| Formula | Symmetry | System | Theory | Result |
|---|---|---|---|---|
| LiMgPdSn | F-43m | - | WC | DOS within ~0.4 eV of E_F 0.266 states/eV per atom |
| Hf₂NbPd₉ | P4/mmm | Ti incorporated on the Hf sublattice, 1 in 4 | HSEsol | DOS within ~0.4 eV of E_F 0.314 states/eV per atom; spin polarization ratio near the Fermi energy 39.94 %; total spin moment m_s of the cell 2.307 μB; largest on-site spin moment 1.210 μB |
| La2TiIr3Si4 | C222 | As substituting for Si (site 2 of 3), 1 in 12 | DFT-r2SCAN | DOS within ~0.4 eV of E_F 0.591 states/eV per atom |
| AuCu | Pm3̄m | Zr incorporated on the Au sublattice, 1 in 16 | DFT-PBEsol | DOS within ~0.4 eV of E_F 0.302 states/eV per atom |